First-principles data

Task: estimate the HSE result for tetragonal (P42/nmc) HfO₂ co-doped with La on 6.25% and Gd on 6.25% of the cation sites, with compensating vacancies on 3.12% of the O sites (zero external stress, random alloy modelled by one Hf₂₈La₂Gd₂O₆₂ SQS) (remark: not checked against measurements; the tetragonal cell is distorted, and is tetragonal only on average).
Answer: shortest edge of the pseudocubic cell 5.125 Å, middle edge of the pseudocubic cell 5.128 Å and longest edge of the pseudocubic cell 5.198 Å

Q: What does GGA-PBEsol give for the tetragonal polymorph of Hf₀.₅Zr₀.₅O₂ (P42/nmc) with 6.25% of its cation sites taken by Ca and 6.25% by W (zero external stress, random alloy modelled by one Hf₁₄Zr₁₄Ca₂W₂O₆₄ SQS) (remark: not checked against measurements; the tetragonal cell is distorted, and is tetragonal only on average)?
A: The shortest edge of the pseudocubic cell is 5.075 Å, the middle edge of the pseudocubic cell is 5.082 Å and the longest edge of the pseudocubic cell is 5.219 Å.

Task: estimate the r2SCAN+rVV10 result for monoclinic (P21/c) HfO2 with uncompensated vacancies on 4.69% of the O sites (stress-free, Hf32O61 cell) (remark: not checked against measurements).
Answer: shortest edge of the pseudocubic cell 5.081 Å, middle edge of the pseudocubic cell 5.185 Å and longest edge of the pseudocubic cell 5.231 Å

Task: estimate the HSE result for m-phase HfO₂ (P21/c), Al dopant at 6.25% of cation sites, O vacancies at 1.56% (charge-compensating) and 1.56% (uncompensated) of O sites (zero external stress, random alloy modelled by one Hf₃₀Al₂O₆₂ SQS) (remark: not checked against measurements).
Answer: shortest edge of the pseudocubic cell 5.120 Å, middle edge of the pseudocubic cell 5.133 Å and longest edge of the pseudocubic cell 5.295 Å

Task: estimate the r2SCAN+rVV10 result for the tetragonal polymorph of HfO₂ (P42/nmc) with 12.5% of its cation sites taken by Ga and 12.5% by Nb (zero external stress, random alloy modelled by one Hf₂₄Ga₄Nb₄O₆₄ SQS) (remark: not checked against measurements; the tetragonal cell is distorted, and is tetragonal only on average).
Answer: shortest edge of the pseudocubic cell 5.005 Å, middle edge of the pseudocubic cell 5.016 Å and longest edge of the pseudocubic cell 5.263 Å

Task: estimate the r²SCAN result for Yb-doped monoclinic HfO₂ (P21/c) with Yb on 12.5% of cation sites and charge-compensating vacancies on 3.12% of O sites (zero external stress, random alloy modelled by one Hf₂₈Yb₄O₆₂ SQS) (remark: not checked against measurements).
Answer: shortest edge of the pseudocubic cell 5.167 Å, middle edge of the pseudocubic cell 5.189 Å and longest edge of the pseudocubic cell 5.327 Å

Q: What does LDA give for tetragonal (P42/nmc) Hf0.5Zr0.5O2 with Mg on 3.12% of the cation sites and compensating vacancies on 1.56% of the O sites (clamped to the polar phase's (001) plane at +1% biaxial strain, in its own lowest orientation, one quasi-random Zr16Hf15MgO63 cell) (remark: not checked against measurements; the tetragonal cell is distorted, and is tetragonal only on average)?
A: The shortest edge of the pseudocubic cell is 4.999 Å, the middle edge of the pseudocubic cell is 5.046 Å and the longest edge of the pseudocubic cell is 5.240 Å.

Task: estimate the LDA result for orthorhombic Pbca (antipolar) HfO₂ doped with Sc at a 6.25% cation-site fraction and O-deficient through 1.56% compensating and 1.56% uncompensated O-site vacancies (zero external stress, random alloy modelled by one Hf₃₀Sc₂O₆₂ SQS) (remark: not checked against measurements).
Answer: shortest edge of the pseudocubic cell 4.948 Å, middle edge of the pseudocubic cell 4.999 Å and longest edge of the pseudocubic cell 5.169 Å

Q: What does r²SCAN give for antipolar orthorhombic (Pbca) HfO₂ where Si occupies 6.25% of the cation sites and uncompensated vacancies occupy 3.12% of the O sites (zero external stress, random alloy modelled by one Hf₃₀Si₂O₆₂ SQS) (remark: not checked against measurements)?
A: The shortest edge of the pseudocubic cell is 4.985 Å, the middle edge of the pseudocubic cell is 5.066 Å and the longest edge of the pseudocubic cell is 5.208 Å.

Q: What does r²SCAN give for orthorhombic Pbcn Hf₀.₇₅Zr₀.₂₅O₂ (zero external stress, random alloy modelled by one Hf₂₄Zr₈O₆₄ SQS)?
A: The shortest edge of the pseudocubic cell is 4.925 Å, the middle edge of the pseudocubic cell is 5.226 Å and the longest edge of the pseudocubic cell is 5.738 Å.

Q: What does r²SCAN give for P42/nmc-phase Hf₀.₅Zr₀.₅O₂ whose cation sites are 12.5% Sc and whose O sites are 3.12% vacant, the vacancies compensating the dopant (coherent with the (111) plane of the polar phase at -2% biaxial strain, in its own most stable orientation, one SQS supercell (Hf₁₄Zr₁₄Sc₄O₆₂)) (remark: not checked against measurements; the tetragonal cell is distorted, and is tetragonal only on average)?
A: The shortest edge of the pseudocubic cell is 5.064 Å, the middle edge of the pseudocubic cell is 5.080 Å and the longest edge of the pseudocubic cell is 5.155 Å.

Task: estimate the LDA result for antipolar o-Hf₀.₅Zr₀.₅O₂ (Pbca) with 6.25% Gd cation substitution compensated by 1.56% vacancies on the O sublattice (coherent with the (111) plane of the polar phase at +3% biaxial strain, in its own most stable orientation, one SQS supercell (Hf₁₅Zr₁₅Gd₂O₆₃)) (remark: not checked against measurements).
Answer: shortest edge of the pseudocubic cell 5.080 Å, middle edge of the pseudocubic cell 5.086 Å and longest edge of the pseudocubic cell 5.255 Å

Task: estimate the HSE result for P42/nmc-phase Hf₀.₅Zr₀.₅O₂ whose cation sites are 6.25% Sc and whose O sites are 1.56% vacant, the vacancies compensating the dopant (zero external stress, random alloy modelled by one Hf₁₅Zr₁₅Sc₂O₆₃ SQS) (remark: not checked against measurements).
Answer: shortest edge of the pseudocubic cell 5.070 Å, middle edge of the pseudocubic cell 5.070 Å and longest edge of the pseudocubic cell 5.174 Å

Q: What does GGA-PBEsol give for Hf₀.₅Zr₀.₅O₂ (Pbcn, SG 60) with cerium at 6.25% of cation sites (coherent with the (001) plane of the polar phase at -2% biaxial strain, in its own most stable orientation, one SQS supercell (Hf₁₅Zr₁₅Ce₂O₆₄)) (remark: not checked against measurements)?
A: The shortest edge of the pseudocubic cell is 4.960 Å, the middle edge of the pseudocubic cell is 5.155 Å and the longest edge of the pseudocubic cell is 5.715 Å.

Task: estimate the GGA-PBEsol result for antipolar o-HfO₂ (Pbca) with 3.12% Sr cation substitution compensated by 1.56% vacancies on the O sublattice (coherent with the (001) plane of the polar phase at 0% biaxial strain, in its own most stable orientation, one SQS supercell (Hf₃₁SrO₆₃)) (remark: not checked against measurements).
Answer: shortest edge of the pseudocubic cell 5.023 Å, middle edge of the pseudocubic cell 5.064 Å and longest edge of the pseudocubic cell 5.240 Å

Q: What does r2SCAN+rVV10 give for Mg-doped monoclinic ZrO₂ (P21/c) with Mg on 3.12% of cation sites and charge-compensating vacancies on 1.56% of O sites (coherent with the (001) plane of the polar phase at -3% biaxial strain, in its own most stable orientation, one SQS supercell (Zr₃₁MgO₆₃)) (remark: not checked against measurements)?
A: The shortest edge of the pseudocubic cell is 4.907 Å, the middle edge of the pseudocubic cell is 5.103 Å and the longest edge of the pseudocubic cell is 5.422 Å.

Task: estimate the GGA-PBEsol result for monoclinic (P21/c) Hf0.5Zr0.5O2 with Zn on 3.12% of the cation sites and compensating vacancies on 1.56% of the O sites (clamped to the polar phase's (111) plane at -2% biaxial strain, in its own lowest orientation, one quasi-random Zr16Hf15ZnO63 cell) (remark: not checked against measurements; the monoclinic phase is strongly distorted).
Answer: shortest edge of the pseudocubic cell 5.039 Å, middle edge of the pseudocubic cell 5.148 Å and longest edge of the pseudocubic cell 5.338 Å

Task: estimate the LDA result for N-doped monoclinic ZrO₂ (P21/c) with N on 3.12% of anion sites and charge-compensating vacancies on 1.56% of O sites (no applied stress or strain, modeled with a Zr₃₂O₆₁N₂ cell) (remark: not checked against measurements).
Answer: shortest edge of the pseudocubic cell 5.099 Å, middle edge of the pseudocubic cell 5.175 Å and longest edge of the pseudocubic cell 5.252 Å

Q: What does HSE give for tetragonal HfO₂:C (P42/nmc, C at 6.25% of cations) (zero external stress, random alloy modelled by one Hf₃₀C₂O₆₄ SQS) (remark: not checked against measurements; the tetragonal cell is distorted, and is tetragonal only on average)?
A: The shortest edge of the pseudocubic cell is 5.062 Å, the middle edge of the pseudocubic cell is 5.094 Å and the longest edge of the pseudocubic cell is 5.203 Å.

Task: estimate the HSE result for P42/nmc-phase ZrO₂ whose cation sites are 6.25% Fe and whose O sites are 1.56% vacant, the vacancies compensating the dopant (zero external stress, random alloy modelled by one Zr₃₀Fe₂O₆₃ SQS) (remark: not checked against measurements).
Answer: shortest edge of the pseudocubic cell 5.073 Å, middle edge of the pseudocubic cell 5.074 Å and longest edge of the pseudocubic cell 5.193 Å

Task: estimate the LDA result for polar orthorhombic (Pca21) HfO2 with Ce on 6.25% of the cation sites (clamped to the polar phase's (111) plane at -2% biaxial strain, in its own lowest orientation, one quasi-random Hf30Ce2O64 cell) (remark: not checked against measurements).
Answer: shortest edge of the pseudocubic cell 4.981 Å, middle edge of the pseudocubic cell 4.997 Å and longest edge of the pseudocubic cell 5.150 Å

Q: What does r²SCAN give for antipolar o-ZrO₂ (Pbca) with 3.12% Ba cation substitution compensated by 1.56% vacancies on the O sublattice (coherent with the (001) plane of the polar phase at +3% biaxial strain, in its own most stable orientation, one SQS supercell (Zr₃₁BaO₆₃)) (remark: not checked against measurements)?
A: The shortest edge of the pseudocubic cell is 4.939 Å, the middle edge of the pseudocubic cell is 5.227 Å and the longest edge of the pseudocubic cell is 5.467 Å.

Q: What does r2SCAN+rVV10 give for tetragonal ZrO₂:Ti (P42/nmc, Ti at 6.25% of cations) (coherent with the (001) plane of the polar phase at +1% biaxial strain, in its own most stable orientation, one SQS supercell (Zr₃₀Ti₂O₆₄)) (remark: not checked against measurements; the tetragonal cell is distorted, and is tetragonal only on average)?
A: The shortest edge of the pseudocubic cell is 5.060 Å, the middle edge of the pseudocubic cell is 5.091 Å and the longest edge of the pseudocubic cell is 5.317 Å.

Task: estimate the r²SCAN result for antipolar orthorhombic Pbca Hf₀.₅Zr₀.₅O₂ with a titanium cation fraction of 6.25% (coherent with the (001) plane of the polar phase at -2% biaxial strain, in its own most stable orientation, one SQS supercell (Hf₁₅Zr₁₅Ti₂O₆₄)) (remark: not checked against measurements).
Answer: shortest edge of the pseudocubic cell 4.930 Å, middle edge of the pseudocubic cell 5.160 Å and longest edge of the pseudocubic cell 5.234 Å

Task: estimate the LDA result for orthorhombic Pbca (antipolar) Hf₀.₅Zr₀.₅O₂ doped with Al at a 6.25% cation-site fraction and O-deficient through 1.56% compensating and 3.12% uncompensated O-site vacancies (zero external stress, random alloy modelled by one Hf₁₅Zr₁₅Al₂O₆₁ SQS) (remark: not checked against measurements).
Answer: shortest edge of the pseudocubic cell 4.954 Å, middle edge of the pseudocubic cell 4.990 Å and longest edge of the pseudocubic cell 5.150 Å

Task: estimate the LDA result for monoclinic (P21/c) Hf0.5Zr0.5O2 with La on 6.25% of the cation sites, compensating vacancies on 1.56% of the O sites and uncompensated vacancies on 1.56% of the O sites (stress-free, one quasi-random Hf15Zr15La2O62 cell) (remark: not checked against measurements).
Answer: shortest edge of the pseudocubic cell 5.075 Å, middle edge of the pseudocubic cell 5.192 Å and longest edge of the pseudocubic cell 5.232 Å

Task: estimate the GGA-PBEsol result for tetragonal (P42/nmc) HfO2 with In on 6.25% of the cation sites and compensating vacancies on 1.56% of the O sites (clamped to the polar phase's (111) plane at -2% biaxial strain, in its own lowest orientation, one quasi-random Hf30In2O63 cell) (remark: not checked against measurements; the tetragonal cell is distorted, and is tetragonal only on average).
Answer: shortest edge of the pseudocubic cell 5.116 Å, middle edge of the pseudocubic cell 5.119 Å and longest edge of the pseudocubic cell 5.258 Å

Q: What does r2SCAN+rVV10 give for antipolar orthorhombic (Pbca) ZrO2 with Si on 6.25% of the cation sites (clamped to the polar phase's (111) plane at +1% biaxial strain, in its own lowest orientation, one quasi-random Zr30Si2O64 cell) (remark: not checked against measurements)?
A: The shortest edge of the pseudocubic cell is 5.063 Å, the middle edge of the pseudocubic cell is 5.094 Å and the longest edge of the pseudocubic cell is 5.254 Å.

Q: What does GGA-PBEsol give for La/Ta co-doped orthorhombic Pbcn HfO₂ with 3.12% La and 3.12% Ta on the cation sites (zero external stress, random alloy modelled by one Hf₃₀LaTaO₆₄ SQS) (remark: not checked against measurements)?
A: The shortest edge of the pseudocubic cell is 4.926 Å, the middle edge of the pseudocubic cell is 5.209 Å and the longest edge of the pseudocubic cell is 5.715 Å.

Q: What does GGA-PBEsol give for tetragonal (P42/nmc) Hf₀.₅Zr₀.₅O₂ co-doped with Ga on 3.12% and Sc on 3.12% of the cation sites, with compensating vacancies on 1.56% of the O sites (zero external stress, random alloy modelled by one Hf₁₅Zr₁₅GaScO₆₃ SQS) (remark: not checked against measurements)?
A: The shortest edge of the pseudocubic cell is 5.055 Å, the middle edge of the pseudocubic cell is 5.067 Å and the longest edge of the pseudocubic cell is 5.159 Å.

Task: estimate the r2SCAN+rVV10 result for Ca-doped monoclinic HfO₂ (P21/c) with Ca on 3.12% of cation sites and charge-compensating vacancies on 1.56% of O sites (coherent with the (111) plane of the polar phase at -2% biaxial strain, in its own most stable orientation, one SQS supercell (Hf₃₁CaO₆₃)) (remark: not checked against measurements; the monoclinic phase is strongly distorted).
Answer: shortest edge of the pseudocubic cell 5.025 Å, middle edge of the pseudocubic cell 5.139 Å and longest edge of the pseudocubic cell 5.341 Å

Q: What does r²SCAN give for Te-doped monoclinic HfO₂ (P21/c) with 12.5% of cation sites substituted (zero external stress, random alloy modelled by one Hf₂₈Te₄O₆₄ SQS) (remark: not checked against measurements)?
A: The shortest edge of the pseudocubic cell is 5.161 Å, the middle edge of the pseudocubic cell is 5.184 Å and the longest edge of the pseudocubic cell is 5.366 Å.